DFT results

With r²SCAN+rVV10, we obtain for a free-standing (-111) film of 6 cation layers cut from monoclinic (P21/c) HfO2 (bare, doped with 2 Lu for Hf and 1 O vacancy per 44 Å² cell, dopants in the middle layers) (remark: not checked against measurements) a mean effective coordination number of Lu of 6.3, a mean bond length of Lu of 2.201 Å, a mean Bader charge of Lu of 2.12 e, a shortest distance from Lu to Lu of 4.02 Å, a shortest distance from Lu to O vacancy of 2.21 Å and a mean change in the bond vectors far from the dopants of 0.06 Å.